[MACE-MPA-0 (machine-learned potential)] Fe3Ge2 (space group R-3m): single-crystal elastic constant C44 = 50.43 GPa, ν_H = 0.265, longitudinal sound speed in the polycrystalline material = 4.974 km s⁻¹, transverse wave speed c_T in a polycrystalline solid = 2.812 km s⁻¹, Debye temperature (elastic) = 390.4 K